Simulation summary

* Cd3Al2GaSb3Te3 (Cm): DFT-LDA (remark: doubtful: it includes the strain energy of another functional's geometry) formation energy referenced to the R3m phases of CdAlSbTe and CdGaSbTe 1.227 meV per atom